DFT results

Task: estimate the PBE0-1/3 result for CuNaSe (P6_3/mmc, no. 194).
Answer: calculated band gap 2.45 eV